1. Nb6Si5 (Ibam): r²SCAN shear modulus 116 GPa, tensile modulus 290 GPa
2. Zr6FeBi2 (P-62m): r²SCAN shear modulus 50 GPa, tensile modulus 128 GPa
3. BaCaV2O7 (Pnma): r2SCAN+U shear modulus 23 GPa, tensile modulus 61 GPa
4. Mn3Ga2O8 (C2/m): r²SCAN shear modulus 64 GPa, tensile modulus 165 GPa